Hf$_2$Zr$_2$VS$_{10}$ [C2/m], Ti$_{Zr}$ center, 1 in 4; HSE06+D3(BJ) (remark: doubtful: it includes the strain energy of another functional's geometry); substitution energy: 1.02 eV
fluorite-type nickel disilicide, Co$_{Si}$ center, 1 in 32; BEEF-vdW (remark: doubtful); substitution energy: -0.68 eV
La$_2$Ni$_4$SbAs$_3$ [P$\bar{4}$m2], Si$_{Sb}$ center, 1 in 4; r2SCAN meta-GGA; substitution energy: -0.61 eV
rock-salt burnt lime [Fm$\bar{3}$m], H$_{O}$ center, 1 in 27; HSE06 hybrid DFT (remark: doubtful: it includes the strain energy of another functional's geometry); substitution energy: 6.72 eV
β-HgS [F-43m], As substituting for Hg, 1 in 27; DFT (PBEsol); substitution energy: 1.37 eV
Mo$_2$V$_2$S$_7$Se [P1], P$_{S}$ center (site 1 of 7), 1 in 14; r2SCAN+D3(BJ); substitution energy: 1.83 eV
La$_2$Pt$_4$CuSi$_3$ [C222], Ge$_{Si}$ center (5-fold site), 1 in 9; rev-vdW-DF2 (remark: doubtful: it includes the strain energy of another functional's geometry); substitution energy: 0.43 eV
VSiTe [P4/nmm], I$_{Te}$ center, 1 in 8; PET-OMat-S (machine-learned potential) (remark: doubtful: it includes the strain energy of another functional's geometry); substitution energy: 0.35 eV
Ba$_5$Sb$_4$ [P2$_1$/c], Bi$_{Sb}$ center (7-fold site), 1 in 16; PET-OMat-S (machine-learned potential); substitution energy: 0.35 eV
CrB-type yttrium monosilicide, La$_{Y}$ center, 1 in 16; r2SCAN meta-GGA; substitution energy: 0.53 eV
RhPtGe [F$\bar{4}$3m], Co$_{Rh}$ center, 1 in 8; r2SCAN-L (remark: doubtful: it includes the strain energy of another functional's geometry); substitution energy: 1.01 eV
D022 tantalum trialuminide, As$_{Al}$ center (site 2 of 2), 1 in 27; r2SCAN meta-GGA; substitution energy: 1.42 eV
wolframite-type GaTaO4 [P2/c], C substituting for O (next to 2 Ga and 1 Ta), 1 in 16; r2SCAN meta-GGA; substitution energy: 8.01 eV
Sr$_2$MgRhO$_6$ [R$\bar{3}$], Na$_{Sr}$ center, 1 in 6; MS0 (remark: not the ground state; doubtful: it includes the strain energy of another functional's geometry); substitution energy: 3.64 eV
LaYBiTe [R3m], Se$_{Te}$ center, 1 in 7; rMS-RPBEl (remark: doubtful: it includes the strain energy of another functional's geometry); substitution energy: -0.48 eV
SrCaCu$_2$As$_2$ [P$\bar{3}$m1], Si$_{As}$ center, 1 in 8; mBEEF (remark: doubtful: it includes the strain energy of another functional's geometry); substitution energy: 1.46 eV